Within rev-vdW-DF2, a substitutional Ga impurity at the Si site (next to 2 Hf, 2 Mo and 2 Pt) in monoclinic HfMoPt$_{4}$Si$_{6}$ (space group No. 6) (1 out of 12) is found to have a mean density of states in a window of roughly ±0.4 eV centred on E$_{F}$ of 0.320 states/eV per atom.
Pd5Si (space group Cmcm) was studied in LDA, where its mean density of states in a window of roughly ±0.4 eV centred on E$_{F}$ equals 0.711 states/eV per atom.
Within r2SCAN, a neutral Al vacancy in Sc3In2Al (space group P4/mmm) (24-atom cell) is found to have a mean density of states in a window of roughly ±0.4 eV centred on E$_{F}$ of 0.794 states/eV per atom.
A neutral Ba vacancy (13-fold site) in Ba7Al10 (space group R-3m) (34-atom cell) was studied in PBEsol, where its mean density of states in a window of roughly ±0.4 eV centred on E$_{F}$ equals 0.535 states/eV per atom.
Within BLYP, Zn substituting for In in PdAu2In (space group I-4m2) (1 in 8) is found to have a mean density of states in a window of roughly ±0.4 eV centred on E$_{F}$ of 0.334 states/eV per atom.
Within r2SCAN+rVV10, a substitutional Pt impurity at the Ni site in tetragonal NiIn$_{2}$Te$_{4}$ (space group No. 82) (1 out of 5) is found to have a mean density of states in a window of roughly ±0.4 eV centred on E$_{F}$ of 0.711 states/eV per atom.
Within PBEsol, Zr2TiCo6P6 (space group Fmmm) (remark: doubtful: it relaxed to a cell whose proportions differ from the given one's by over 8%) is found to have a mean density of states in a window of roughly ±0.4 eV centred on E$_{F}$ of 0.609 states/eV per atom, a spin polarization around the Fermi energy of 2.33 %, a largest single-site spin moment (m$_{max}$) of 0.459 Bohr magnetons and a mixing enthalpy with respect to I4/mmm ZrCo$_{2}$P$_{2}$ and I4/mmm TiCo$_{2}$P$_{2}$ of 4.088 meV/atom.
Within PBEsol, the neutral Ir vacancy in tetragonal IrRh$_{2}$Ni$_{5}$ (space group No. 139) (periodic cell with 32 atoms) is found to have a mean density of states in a window of roughly ±0.4 eV centred on E$_{F}$ of 1.645 states/eV per atom, a spin polarization around the Fermi energy of -20.50 %, a total magnetic moment per cell of 13.43 Bohr magnetons and a largest single-site spin moment (m$_{max}$) of 0.744 Bohr magnetons.
A substitutional Se impurity at the S site (4-fold site) in rhombohedral MgTi$_{4}$S$_{8}$ (space group No. 166) (3.12% Se-doped) was studied in r2SCAN+D3(BJ), where its mean density of states in a window of roughly ±0.4 eV centred on E$_{F}$ equals 0.458 states/eV per atom.
A neutral Al-on-Pd antisite defect in tetragonal Ca$_{3}$Pd$_{4}$Al$_{4}$ (space group No. 121) (periodic cell with 33 atoms) was studied in r2SCAN, where its mean density of states in a window of roughly ±0.4 eV centred on E$_{F}$ equals 0.413 states/eV per atom.
Within HSE06, tetragonal La$_{2}$VIr$_{4}$Si$_{3}$ (space group No. 115) is found to have a mean density of states in a window of roughly ±0.4 eV centred on E$_{F}$ of 0.397 states/eV per atom, a spin polarization around the Fermi energy of -6.69 % and a largest single-site spin moment (m$_{max}$) of 1.489 Bohr magnetons.
The neutral vanadium vacancy in rhombohedral Ta$_{2}$V$_{3}$W (space group No. 166) (periodic cell with 24 atoms) was studied in r2SCAN+D3(BJ)-ATM, where its mean density of states in a window of roughly ±0.4 eV centred on E$_{F}$ equals 0.750 states/eV per atom.
A substitutional Li impurity at the Al site in CaF2-type PtAl$_{2}$ (1 out of 16) was studied in vdW-DF-C09, where its mean density of states in a window of roughly ±0.4 eV centred on E$_{F}$ equals 0.390 states/eV per atom.
Within r2SCAN, cubic AgAl (space group No. 221) (remark: doubtful) is found to have a mean density of states in a window of roughly ±0.4 eV centred on E$_{F}$ of 0.432 states/eV per atom.
The neutral Sr vacancy in tetragonal SrCuSi$_{3}$ (space group No. 107) (periodic cell with 25 atoms) was studied in mBEEF, where its mean density of states in a window of roughly ±0.4 eV centred on E$_{F}$ equals 0.269 states/eV per atom.
Within r2SCAN+rVV10, Se substituting for S (site 1 of 4) in TiMo2TaS8 (space group P-6m2) (12.5% Se) is found to have a mean density of states in a window of roughly ±0.4 eV centred on E$_{F}$ of 0.303 states/eV per atom.